Simulation summary

At the PBEsol level, BeCu₃S₄ (P4̄3m) shows a heat of formation of -0.4 eV per atom. At the r2SCAN+D3(BJ) level, cryolite-type Na₃ScF₆ shows a heat of formation of -3.6 eV per atom. According to WC, Ag₂HgSnS₂Se₂ (P1) (remark: doubtful: it includes the strain energy of another functional's geometry) has a heat of formation of -0.2 eV per atom. At the PBEsol level, Ba₆SnGeO₂ (Fm3̄m) shows a heat of formation of -1.4 eV per atom. At the optPBE-vdW level, Hf₂PtSi₃ (Fmmm) shows a heat of formation of -0.6 eV per atom. At the vdW-DF2 level, ZnO (Pbca) (remark: doubtful: it includes the strain energy of another functional's geometry) shows a heat of formation of -1.6 eV per atom. Measurements on ZnO (wurtzite, P63mc) find a formation enthalpy of -350.5 kJ/mol (298.15 K). At the HSE06 level, TaWN₂ (Cmc2₁) (remark: doubtful: it includes the strain energy of another functional's geometry) shows a heat of formation of -0.7 eV per atom. At the r²SCAN level, Nb₈As₃P₅ (Pmm2) shows a heat of formation of -1.0 eV per atom. According to PET-OMat-S (machine-learned potential), SnS (Cmc2₁) (remark: doubtful: it includes the strain energy of another functional's geometry) has a heat of formation of -0.4 eV per atom. In experiments on SnS (Pnma), the formation enthalpy is -0.5182 eV/atom (298 K). According to PET-OMAD-S+D3(BJ) (machine-learned potential), a sheet of ScSbSe3 (P21/m) (1 layer) has a heat of formation of -0.9 eV per atom. At the r2SCAN+D3(BJ)-ATM level, Sr₂In₃GaO₈ (R3̄m) shows a heat of formation of -2.2 eV per atom. At the PBEsol level, BaSr₃O₃ (R3m) shows a heat of formation of -2.2 eV per atom. According to MACE-MPA-0 (machine-learned potential), Sc₅BiSb₃Te (Cm) has a heat of formation of -0.9 eV per atom. At the PET-OMat-S (machine-learned potential) level, Nb2Rh9Zn (P4/mmm) shows a heat of formation of -0.4 eV per atom. According to PBEsol, Ba2Y2Bi2S (I4/mmm) has a heat of formation of -1.2 eV per atom. At the OFR2 level, TiCu₃Ni₂ (R3m) shows a heat of formation of -0.1 eV per atom. At the r²SCAN level, V₅Ga₂Si (I4/mcm) shows a heat of formation of -0.3 eV per atom. According to PBEsol, Ag₂ZnBr₄ (P4̄2m) has a heat of formation of -0.6 eV per atom. At the optB86b-vdW level, TaPt (P4/mmm) (remark: doubtful: it includes the strain energy of another functional's geometry) shows a heat of formation of -0.7 eV per atom. At the r2SCAN+D3(BJ) level, NbVS₅ (P2₁/m) shows a heat of formation of -1.1 eV per atom. At the r²SCAN level, InGa₆P₇ (R3) shows a heat of formation of -0.5 eV per atom. According to r²SCAN, IrSn₃Pb (Aem2) has a heat of formation of -0.1 eV per atom. At the PBEsol level, CaScSe2 (P4/mmm) shows a heat of formation of -1.8 eV per atom. According to OFR2, ScZrRuIn (P4mm) (remark: doubtful: it includes the strain energy of another functional's geometry) has a heat of formation of -0.6 eV per atom. According to r²SCAN, In₅As₃PSb (P1) has a heat of formation of -0.3 eV per atom. According to PBEsol, Y3SnTe2 (Immm) has a heat of formation of -1.3 eV per atom. At the r²SCAN level, Mn₃Rh₂Pt (P3̄m1) shows a heat of formation of -0.5 eV per atom. According to PBEsol+D3(BJ), Cd₄Zn₄Te₃S₅ (Cm) (remark: doubtful: it includes the strain energy of another functional's geometry) has a heat of formation of -0.5 eV per atom. According to BLYP, Ti2Si5C7 (R3m) (remark: doubtful: it includes the strain energy of another functional's geometry) has a heat of formation of -0.2 eV per atom. According to HSE06, Ca₂Mg₄Zn (R3̄m) (remark: doubtful: it includes the strain energy of another functional's geometry) has a heat of formation of 0.0 eV per atom. According to LDA, KNa2Au3P2 (R-3m) has a heat of formation of -0.4 eV per atom. At the LDA level, NbFeGe (Pnma) (remark: doubtful: it includes the strain energy of another functional's geometry) shows a heat of formation of -0.5 eV per atom.